rev-vdW-DF2 predicts that HCl on Al-terminated theta-phase CuAl<sub>2</sub>(001) with a preadsorbed chlorine density of 5.5 × 10¹⁴ atoms/cm² (slab cell with a surface area of 1.46 nm²) (remark: an adsorbed state may be short-lived) has a net charge of the adsorbed species by Bader analysis of -0.03 e, an adsorption-induced work function change of 0.05 eV and a largest harmonic frequency of the adsorbed species of 2492 1/cm.